First-principles data

monoclinic Cd1 Pb1 Sn2 Te4 in No. 10 was studied in MACE-MPA-0 (machine-learned potential), where its lowest optical phonon at the zone centre (negative if imaginary) equals 22.49 cm⁻¹.